Simulation summary

- SnZn2In (space group Fm-3m): MS-PBEl energy of formation 0.16 eV per atom
- Ga2CuAuTe2Se2 (space group C2): r2SCAN+SOC energy of formation -0.36 eV per atom
- PtTa3B4 (space group Pmmm): r²SCAN energy of formation -0.73 eV per atom
- CuPt2Ta (space group Pmmm): OFR2 energy of formation -0.52 eV per atom
- Ga2Cu2TiMg (space group P-3m1): BEEF-vdW energy of formation -0.27 eV per atom
- ZnPbS2 (space group R-3m): HSE energy of formation -0.55 eV per atom
- CsLuSe2 (space group P-3m1): r²SCAN energy of formation -1.92 eV per atom
- CuPdSc2 (space group P4/mmm): vdW-DF-cx energy of formation -0.59 eV per atom
- Ba5RaAs3I3 (space group Cm): r²SCAN energy of formation -1.80 eV per atom
- SnSi3CGe3 (space group Pmm2): HSE energy of formation 0.21 eV per atom
- InAlO2 (space group Pna21): GGA-PBEsol energy of formation -2.08 eV per atom
- CdNaKS2 (space group P2/c): r2SCAN+rVV10 (remark: doubtful: it includes the strain energy of another functional's geometry) energy of formation -1.01 eV per atom
- MgMn2Zn4O7 (space group R3m): r²SCAN (remark: not the ground state) energy of formation -1.85 eV per atom
- CaKAt3 (space group P6_3/mmc): r2SCAN+D3(BJ)-ATM energy of formation -1.73 eV per atom
- PdSb2 (palladium diantimonide) (space group Pnnm): r²SCAN energy of formation -0.35 eV per atom
- Ca2RuPtO6 (space group C2/m): HSE (remark: doubtful: it includes the strain energy of another functional's geometry) energy of formation -1.80 eV per atom
- Y3LuGa2B2 (space group Cm): r²SCAN energy of formation -0.42 eV per atom
- BiAg3S4 (space group C2/m): HSE (remark: doubtful: it includes the strain energy of another functional's geometry) energy of formation -0.05 eV per atom
- Pt2RhAl (space group P4/mmm): PET-OMat-S (machine-learned potential) energy of formation -0.63 eV per atom
- ZrTiNiSi3 (space group Amm2): DFT-LDA energy of formation -0.61 eV per atom
- Mg2WAu3 (space group P4/mmm): SOGGA energy of formation -0.15 eV per atom
- Au2BaSiO3Se (space group P1): GGA-PBEsol energy of formation -1.48 eV per atom
- CuNiIrBa (space group R3m): r2SCAN+rVV10 energy of formation -0.09 eV per atom
- InLu2Ge (space group Amm2): SevenNet-0 (machine-learned potential) energy of formation -0.60 eV per atom
- PbAg2SrCl6 (space group R-3): SCAN+rVV10 energy of formation -1.46 eV per atom
- K2ZrRuO6 (space group Fm-3m): HSE (remark: doubtful: it includes the strain energy of another functional's geometry) energy of formation -1.80 eV per atom
- Au2Ag2CsRbP2 (space group C2): r2SCAN+D3(BJ)-ATM energy of formation -0.32 eV per atom
- InLa7 (space group Fm-3m): mBEEF energy of formation -0.16 eV per atom
- In4SbAsBi2 (space group I-4): r²SCAN energy of formation -0.19 eV per atom
- RuTi2 (space group Cmcm): r²SCAN energy of formation -0.59 eV per atom
- Cu4RbP3 (space group R-3m): GGA-PBEsol energy of formation -0.12 eV per atom
- CuAgCaSi2 (space group I-4m2): r2SCAN-L energy of formation -0.28 eV per atom